Calculated properties

KLiCdSe2 in No. 119
functional: DFT-PBEsol
softest optical mode frequency at q = 0 (negative if unstable): 61.81 1/cm
⟨ε∞⟩: 5.423
phonon thermal conductivity along the c-axis at room temperature: 0.616 W/(m K)
n_avg (long-wavelength limit, mean over directions): 2.329

CdCu2GeTeSe3 in No. 8
functional: DFT-r2SCAN
softest optical mode frequency at q = 0 (negative if unstable): 45.90 1/cm

ordered Mg0.5Zn0.5Sc in No. 99
functional: MACE-MPA-0 (machine-learned potential)
softest optical mode frequency at q = 0 (negative if unstable): 115.5 1/cm

Ruddlesden-Popper Ba2SnO4 in I4/mmm, +1.5% uniaxial strain along [100]
functional: DFT-PBEsol
softest optical mode frequency at q = 0 (negative if unstable): 84.14 1/cm
isotropic average of the lattice thermal conductivity tensor at room temperature: 4.016 W/(m K)
phonon thermal conductivity κph in the plane normal to c at room temperature: 4.231 W/(m K)
phonon thermal conductivity along the c-axis at room temperature: 3.587 W/(m K)
κl,avg (300 K, no isotope scattering): 4.030 W/(m K)

rutile stannic oxide, +1.5% biaxial strain in the (100) plane, other dimensions held
functional: DFT-HSE06
softest optical mode frequency at q = 0 (negative if unstable): 148.2 1/cm

ScAl3N4 in R3m, +1.5% biaxial strain in the (0001) plane
functional: r2SCAN+D3(BJ)-ATM
softest optical mode frequency at q = 0 (negative if unstable): 105.6 1/cm
⟨ε∞⟩: 4.930
n_avg (long-wavelength limit, mean over directions): 2.220
signed birefringence (nε − nω): -0.060

CdY2Ag in No. 123, +2.4% biaxial strain in the (001) plane, other dimensions held
functional: HISS
softest optical mode frequency at q = 0 (negative if unstable): 64.82 1/cm

AlPS4 in I-4
functional: PET-OMat-S (machine-learned potential)
softest optical mode frequency at q = 0 (negative if unstable): 90.11 1/cm
isotropic average of the lattice thermal conductivity tensor at room temperature: 7.029 W/(m K)
phonon thermal conductivity κph in the plane normal to c at room temperature: 6.937 W/(m K)
phonon thermal conductivity along the c-axis at room temperature: 7.211 W/(m K)
κl,avg (300 K, no isotope scattering): 7.079 W/(m K)